Computed values

With HSE06-D3(BJ)//r2SCAN+rVV10, we obtain for the reaction O-H* + MoCl5 → O-MoCl4* + HCl at a full inhibitor layer of butylphosphonic acid (bound by BuPO3H2 + OH* → PC4H10O3* + H2O; 1.4 per nm²), less one molecule per cell, on amorphous WO₃ with 4.1 OH/nm² (model of the native oxide on W) (1.46 nm² cell) (remark: not checked against measurements; one patch of a glass that a learned potential made) a transition-state energy (relative to the separated reactants) of -0.46 eV, an activation barrier (from the adsorbed state) of 0.86 eV, a shift of the transition-state energy by the inhibitor (inhibited less uninhibited surface, each at its best site) of -0.21 eV, a reaction energy (from the separated reactants to the adsorbed products) of -1.27 eV and a reaction energy (from the separated reactants to the separated products) of -0.89 eV.
Calculations on the reaction Mo(CO)6 → Mo(CO)6* (between the inhibitors) at a full inhibitor layer of isopropanol (bound by iPrOH → C3H7O* + ½ H2; 4.0 per nm²) on bare W(110) (1.48 nm² cell) with rev-vdW-DF2//r2SCAN+rVV10 (remark: not checked against measurements; the inhibitors move aside, over an unknown barrier; the top may be a constrained point on the way into the layer) yield a transition-state energy (relative to the separated reactants) of 1.13 eV and an activation barrier (from the adsorbed state) of 1.46 eV.
With rev-vdW-DF2 on r2SCAN+rVV10 geometries, we obtain for the reaction Y-O + H2O → Y-OH + H-O of one molecule with one Y-O bond in amorphous Y2O3 (at one 2.27 Å bond picked for a low product and as typical, with the attacked Y bonded to 7 O, and the leaving O to 4 Y at angles of 93°, 123° and 133° to the bond) (remark: barely checked against measurements; a learned potential made the glass; other bonds change too; probably about 0.2 eV too low, to judge by coupled cluster on molecules; the search is unsure in glasses with a metal; the attacked bond doesn't fully break) a transition-state energy (relative to the free gas and the empty glass) of 0.98 eV and an activation barrier (from the molecule's lowest state beside the bond) of 0.42 eV.
With r2SCAN+rVV10, we obtain for the reaction MoCl5 → MoCl4* + Cl* at a full inhibitor layer of aniline (bound by aniline + OH* → C6H6N* + H2O; 2.7 per nm²) on amorphous MoO₃ with an OH density of 4.1 nm⁻², as a model of native Mo oxide (1.46 nm² cell) (remark: not checked against measurements; a structure isn't fully relaxed; from a constrained structure, not a true saddle; one patch of a glass that a learned potential made) a transition-state energy (relative to the separated reactants) of -0.90 eV, an activation barrier (from the adsorbed state) of 0.27 eV and a shift of the transition-state energy by the inhibitor (inhibited less uninhibited surface, each at its best site) of -0.12 eV.
With r2SCAN+rVV10, we obtain for the reaction HfCp(NMe2)3 → Hf(C5H5)(NMe2)2* + NMe2* (HfCp(NMe2)3 = (cyclopentadienyl)tris(dimethylamido)hafnium) at a full inhibitor layer of trichloro(propyl)silane (bound by Si(nPr)Cl3 → SiC3H7Cl2* + Cl*; 2.0 per nm²) on bare copper(111) (1.48 nm² cell) (remark: not checked against measurements; an unconfirmed saddle; the inhibitors move aside, over an unknown barrier) a transition-state energy (relative to the separated reactants) of 0.84 eV, an activation barrier (from the adsorbed state) of 1.69 eV and a shift of the transition-state energy by the inhibitor (inhibited less uninhibited surface, each at its best site) of 1.62 eV.
Calculations on the reaction O-H* + AlMe2(OiPr) → O-AlMe(OiPr)* + CH4 (AlMe2(OiPr) = isopropoxodimethylaluminium) at a full inhibitor layer of bis(dimethylamino)dimethylsilane (bound by SiMe2(NMe2)2 + H* → SiC4H12N* + C2H7N; 1.8 per nm²) on amorphous Al₂O₃ surface bearing 7.2 OH groups per nm² (1.11 nm² cell) with r2SCAN+rVV10 (remark: not checked against measurements; one patch of a glass that a learned potential made; the slab has a lower form) yield a transition-state energy (relative to the separated reactants) of -0.99 eV, an activation barrier (from the adsorbed state) of 0.97 eV, a shift of the transition-state energy by the inhibitor (inhibited less uninhibited surface, each at its best site) of 0.91 eV, a reaction energy (from the separated reactants to the adsorbed products) of -2.91 eV and a reaction energy (from the separated reactants to the separated products) of -2.60 eV.
Calculations on the reaction [C4H9O3P]H* + Ru(EtCp)2 → [C4H9O3P]Ru(EtCp)* + EtCpH (Ru(EtCp)2 = bis(ethylcyclopentadienyl)ruthenium) at a full inhibitor layer of butylphosphonic acid (bound by BuPO3H2 + OH* → PC4H10O3* + H2O; 4.7 per nm²), less one molecule per cell, on amorphous Ta2O5 with 4.7 OH per nm² (1.27 nm² cell) with r2SCAN+rVV10 (remark: not checked against measurements; from a constrained structure, not a true saddle; one patch of a glass that a learned potential made; the reference layer relaxed to a lower form; the slab has a lower form) yield a transition-state energy (relative to the separated reactants) of 0.35 eV and an activation barrier (from the adsorbed state) of 1.10 eV.
With r2SCAN+rVV10, we obtain for the reaction P=O + NH3 → P(NH2)-OH of one molecule with one P=O bond in borophosphosilicate glass with a 3:2:14 molar ratio of boron to phosphorus to silicon (model composition Si₂₈B₆P₄O₇₅) (at one 1.45 Å bond picked as typical, with the attacked P bonded to O at 1.45, O at 1.56, O at 1.57 and O at 1.58 Å, and the double bond's O to 1 P) (remark: barely checked against measurements; the glass is a bond-switching model; probably about 0.2 eV too low, to judge by coupled cluster on molecules) a transition-state energy (relative to the free gas and the empty glass) of 1.31 eV and an activation barrier (from the molecule's lowest state beside the bond) of 1.73 eV.
Calculations on the reaction Ru(EtCp)(NC4H4) → C11H12NRu* + H* (by C-H scission; Ru(EtCp)(NC4H4) = (ethylcyclopentadienyl)(pyrrolyl)ruthenium) on bare molybdenum(110) (1.12 nm² cell) with rev-vdW-DF2//r2SCAN+rVV10 (remark: r2SCAN+rVV10 missed its lab check on barriers) yield a transition-state energy (relative to the separated reactants) of -3.61 eV.
Calculations on the etch step *Ga + *OH + HF(g) + H2O(g) → *Ga-F + H2O(g) + H2O(g) (HF turning OH into H2O, with H2O as the proton's relay) on GaN (0001) face bearing H₂O on one in four first-layer Ga atoms and OH on all the others (1.05 nm² cell) with RPBE//r2SCAN+rVV10 (remark: not checked against measurements; a barrierless path may exist; a lower path may exist; the polar slab has an unscreened field; the surface is metastable, as it has a lower form) yield a transition-state energy (relative to the separated reactants) of -0.08 eV and a reverse barrier (from an intermediate) of 0.51 eV.
Calculations on the reaction [C4H9S]* + Mo(NtBu)2(NMe2)2 → NMe2* + [C4H9S]Mo(NtBu)2(NMe2) (Mo(NtBu)2(NMe2)2 = bis(tert-butylimido)bis(dimethylamido)molybdenum) at a full inhibitor layer of butanethiol (bound by BuSH → C4H9S* + ½ H2; 5.6 per nm²) on clean TiN(100) surface (1.78 nm² cell) with r2SCAN+rVV10 (remark: not checked against measurements; from a constrained structure, not a true saddle; the reference layer relaxed to a lower form) yield a transition-state energy (relative to the separated reactants) of 7.64 eV and an activation barrier (from the adsorbed state) of 8.22 eV.
With r2SCAN on r2SCAN+rVV10 geometries, we obtain for the reaction Si-Si + H2 → Si-H + H-Si of one molecule with one Si-Si bond in hydrogenated amorphous silicon carbide (SiC:H) with 42% H (modelled as Si40C44H60) (at one 2.4 Å bond picked for a low transition state, with the attacked Si bonded to 3 C and 1 Si, and the leaving Si to 3 C and 1 Si at angles of 96°, 101° and 118° to the bond) (remark: barely checked against measurements; the glass is a bond-switching model; other bonds change too; probably about 0.2 eV too low, to judge by coupled cluster on molecules; the highest of 2 saddles) a transition-state energy (relative to the free gas and the empty glass) of 2.07 eV and an activation barrier (from the molecule's lowest state beside the bond) of 2.09 eV.